{"formula": "clean Si(100)-p(2×2) with buckled dimers", "case": "surface Si atom (bonded to 3 Si, and to Hf of the adsorbate; 0.3 Å below the adsorbate-free surface's top heavy atom) beside the adsorbed product of the step Hf(NEtMe)4 → Hf(NEtMe)3* + NEtMe*, at a coverage of 0.85/nm²", "xc": "r2SCAN ΔSCF on r2SCAN+rVV10 geometries", "remark": "its lab check passed, but had no case like this; the product may have lower forms", "core-level Si 2p3/2 binding energy (from the vacuum level of the adsorbate-free surface, calibrated to one measured line) [eV]": 104.00, "core-level Si 2p3/2 binding-energy shift (relative to the substrate's own line) [eV]": -0.25, "initial-state part of the Si 2p3/2 shift (relative to the substrate's own line) [eV]": -0.22, "final-state (screening) part of the Si 2p3/2 shift (relative to the substrate's own line) [eV]": -0.03}
{"formula": "amorphous SiO2 with 4.1 OH groups/nm²", "case": "Si atom (in C3H9Si; bonded to 3 C, and to O of the surface) of the adsorbed product of the step O-H* + SiMe3Cl → O-SiMe3* + HCl, at a coverage of 0.69/nm²", "xc": "r2SCAN ΔSCF on r2SCAN+rVV10 geometries", "remark": "its lab check passed, but had no case like this; one small patch, and a learned potential made the glass; the surface is metastable, as it has a lower form; the product may have lower forms", "core-level Si 2p3/2 binding energy (from the vacuum level of the adsorbate-free surface, calibrated to one measured line) [eV]": 106.60, "core-level Si 2p3/2 binding-energy shift (relative to the substrate's own line) [eV]": -2.26, "initial-state part of the Si 2p3/2 shift (relative to the substrate's own line) [eV]": -2.09, "final-state (screening) part of the Si 2p3/2 shift (relative to the substrate's own line) [eV]": -0.17}